Crystal	Symmetry	Case	experiment	Functional	Remark	Formation energy [eV atom⁻¹]
YNbO4	P21	-	-	DFT-PBE	-	-3.1
SnPb3Te4	R3m	-	-	DFT-PBEsol	-	-0.3
Na2O (sodium oxide)	Pn-3m	-	Na2O (C1 (antifluorite), Fm-3m): formation enthalpy -418 kJ/mol (298 K)	PBEsol+D3(BJ)	doubtful: it includes the strain energy of another functional's geometry	-1.0
HgPbMg2Se4	P3m1	2 + 2 superlattice	-	DFT-r2SCAN	-	-0.9